Task: estimate the GGA-PBEsol result for a vanadium atom occupying a Ta lattice site in N₄TaTi₂Zr (P2/m) (on 1 of 4 sublattice sites) (remark: doubtful).
Answer: net spin moment of the cell 0.000 μB

Q: What does BEEF-vdW give for the Al_Pd defect in F₄Fr₂Pd (P4/mmm) (on 1 of 4 sublattice sites) (remark: doubtful: a missing or small moment may come from starting with too little spin, or none)?
A: The net spin moment of the cell is 0.001 μB and the largest spin moment on one atom is 0.001 μB.

Q: What does TM give for the P_S defect (site 1 of 3) in HfS₃SeSn (Imm2) (on 1 of 12 sublattice sites) (remark: doubtful)?
A: The net spin moment of the cell is 0.333 μB and the largest spin moment on one atom is 0.089 μB.

Task: estimate the GAM result for the As_Te defect (site 1 of 3) in MoSTe₃W (Cm) (on 1 of 12 sublattice sites) (remark: doubtful: the moment doesn't fit the electron count, so bands are partly filled on this k-mesh).
Answer: net spin moment of the cell 0.602 μB and largest spin moment on one atom 0.119 μB

Task: estimate the DD-RSH-CAM result for a neutral Li interstitial in CaMg6ZnO8 (P4/mmm) (32-atom cell) (remark: doubtful).
Answer: net spin moment of the cell 0.500 μB and largest spin moment on one atom 0.181 μB

Q: What does r²SCAN give for the Ta_Ti defect in LN-type O₃TiZn (on 1 of 14 sublattice sites)?
A: The net spin moment of the cell is 1 μB and the largest spin moment on one atom is 0.122 μB.

Q: What does GGA-PBEsol give for the C_O defect in alpha-cristobalite O₂Si (P4₁2₁2) (dopant: C, 12.5%)?
A: The net spin moment of the cell is 2 μB and the largest spin moment on one atom is 1.002 μB.

Q: What does r²SCAN+D3(BJ) give for the Mn_Sb defect (5-fold site) in stibnite (S₃Sb₂) (on 1 of 16 sublattice sites)?
A: The net spin moment of the cell is 4 μB and the largest spin moment on one atom is 3.732 μB.

Q: What does LDA give for the N_O defect (site 3 of 9) in La₃O₉Sc₂Y (Cm) (on 1 of 27 sublattice sites)?
A: The net spin moment of the cell is 1 μB and the largest spin moment on one atom is 0.740 μB.

Task: estimate the GGA-PBEsol result for the Vac_Rb⁰ defect in Cs₃Cu₂P₂Rb (Pm) (32-atom simulation cell) (remark: doubtful: the moment doesn't fit the electron count, so bands are partly filled on this k-mesh).
Answer: net spin moment of the cell 0.749 μB and largest spin moment on one atom 0.042 μB

Q: What does mBEEF give for the Pb_In defect (site 5 of 7) in In₇P₆Sb (Cm) (on 1 of 21 sublattice sites) (remark: doubtful)?
A: The net spin moment of the cell is 0.250 μB and the largest spin moment on one atom is 0.034 μB.

Task: estimate the HLE17 result for Ti substituting for Cd in CdSiP2 (I-42d) (1 in 10).
Answer: net spin moment of the cell 2 μB and largest spin moment on one atom 1.638 μB

Q: What does MS0 give for a neutral In vacancy in Cu2InAlO4 (C2/m) (32-atom cell)?
A: The net spin moment of the cell is 3 μB and the largest spin moment on one atom is 0.409 μB.

Q: What does r²SCAN give for the Sc_Nb defect in Co₂Nb (Fd3̄m) (on 1 of 8 sublattice sites) (remark: doubtful)?
A: The net spin moment of the cell is 24.85 μB and the largest spin moment on one atom is 1.642 μB.

Q: What does r²SCAN give for the Vac_Th⁰ defect in O₆ThTiZr (Cm) (36-atom simulation cell)?
A: The net spin moment of the cell is 4 μB and the largest spin moment on one atom is 0.646 μB.

Task: estimate the MVS result for the Zn_In defect in BiInO₄ (P2/c) (on 1 of 4 sublattice sites).
Answer: net spin moment of the cell 1 μB and largest spin moment on one atom 0.397 μB